First-principles data

Within r2SCAN+rVV10, monoclinic K2ScNpTe4 (space group P2/m, #10) is found to have an electron effective mass along b of 0.34 m₀, a conduction-band effective mass at 10° from [101] of 0.89 m₀ and a conduction-band effective mass at 4° from [10−1] of 2.0 m₀.